Ag2CdGeTe3Se (Cm), electrons / HSE06 with spin–orbit coupling / S at carrier concentration 1e+18 cm⁻³ and T = 600 K -316 uV/K / S at carrier concentration 1e+19 cm⁻³ and T = 600 K -167 uV/K / S at carrier concentration 1e+20 cm⁻³ and T = 600 K -98 uV/K